1. Ag$_2$BrI [P4/mmm]: HSE06 hybrid DFT ΔE$_f$ -0.46 eV per atom
2. LaCoPb$_6$ intermetallic [P4/mmm]: PET-OMat-S (machine-learned potential) atomic volume 30.2 Å3/atom
3. lead niobium oxide Pb$_3$Nb$_2$O$_8$ [R$\bar{3}$m]: optB88-vdW (remark: doubtful: it includes the strain energy of another functional's geometry) ΔE$_f$ -2.19 eV per atom
4. MnGa2 [P4/mmm]: SCAN DOS near E$_F$ (about ±0.2 eV) 0.381 states/eV per atom, average v$_F$ 6.194 10⁵ m/s, DOS spin polarization near E$_F$ -5.13 %, largest atomic spin magnetic moment 2.362 μ_B
5. ruthenium silver fluoride RuAgF$_6$ [R$\bar{3}$]: DFT-LDA total magnetic moment per atom 0.38 Bohr magnetons per atom
6. Ni$_5$In$_2$ intermetallic [Cccm], -3% isotropic strain within the (001) plane: DFT (PBEsol) atomic volume 12.8 Å3/atom
7. NiAgIr$_6$ intermetallic [P4/mmm]: PET-OMat-S (machine-learned potential) atomic volume 14.5 Å3/atom
8. C2H10N2Te5 [P21212]: LAK (remark: doubtful: it includes the strain energy of another functional's geometry) ΔE$_f$ 0.06 eV per atom
9. PtAgCuAl intermetallic [Pmmm]: DFT-LDA (remark: without LO-TO splitting) top zone-centre optical mode 276 cm⁻¹
10. Sn$_3$GeSi$_8$ [Cm], -2.25% uniaxial strain parallel to [001]: DFT (PBEsol) DOS near E$_F$ (about ±0.4 eV) 0.115 states/eV per atom, strain energy per atom 3.510 meV atom⁻¹, uniaxial tensile stress (negative in compression) -2.023 GPa
11. In5C3P [P63mc]: DFT-LDA (remark: doubtful: it includes the strain energy of another functional's geometry) ΔE$_f$ 0.79 eV per atom
12. sodium gold sulfide Na$_3$AuS$_2$ [R32], fixed Ag$_3$AuS$_2$ cell: HSE06 hybrid DFT (remark: doubtful: a control may not isolate what it is meant to, or may not be quite as described) electron band mass 0.59 m_e
13. BiInSb$_2$S$_3$Te$_3$ [Pm]: DFT-LDA (remark: doubtful: it includes the strain energy of another functional's geometry) ΔE$_f$ -0.26 eV per atom
14. carbon ditelluride (CTe$_2$) [P4$_2$/mnm]: DFT-LDA theoretical energy band gap 1.21 eV
15. Ni3CuAl4 [P2/m]: DFT (PBEsol) DOS near E$_F$ (about ±0.2 eV) 0.326 states/eV per atom
16. PuRh$_3$ intermetallic [Pm$\bar{3}$m]: HSE06 hybrid DFT average v$_F$ 2.985 10⁵ m/s